DFT-PBEsol gives orthorhombic ordered Zr0.25Ti0.75Si2 (space group C222) (uniaxially strained by +2% along [100], zero transverse strain) an avg. NN distance r_NN of 2.547 Å, a shortest center-to-vertex distance in the Si coordination polyhedron of 2.518 Å and a longest Si–neighbour distance in the first coordination sphere of 3.327 Å.
DFT-PBE predicts that InAu2Sb (space group P-6m2) (on the lattice of InCu2Sb) has an avg. NN distance r_NN of 2.638 Å and a ⟨d_NN⟩ (Au site, 8-fold coordination) of 2.689 Å.
DFT (LDA) predicts that hexagonal Ag3Sn (space group P-6m2) (remark: doubtful) has an avg. NN distance r_NN of 2.846 Å.
PBE+D3(BJ) predicts that monoclinic BiSbTe3 (space group P2_1/m) ((001) in-plane biaxial strain of +1%, no out-of-plane cell relaxation) has an avg. NN distance r_NN of 3.033 Å, a shortest center-to-vertex distance in the Te coordination polyhedron of 2.948 Å and a longest Te–neighbour distance in the first coordination sphere of 3.242 Å.